First-principles data

* H-covered Si(110) (one H on each first-layer Si) after incorporating 3.2 HF units per nm² of surface, recoil ejection of SiH2F from the surface, kick along the outward normal to the group SiH2F as a whole, which has 1 Si-Si bond to the surface and whose Si lies 0.95 Å below the highest atom, 1.25 nm² cell at 0 K, one trajectory after a recoil of 5.3 eV: r²SCAN molecular dynamics force pulling the SiH2F back (at 148.3 fs) 0.08 eV/Å